formula  space group  theory  resistivity times mean free path along worst axis [×10⁻¹⁶ Ω m²]
YMn4Fe8  I4/mmm  DFT-r2SCAN  47.7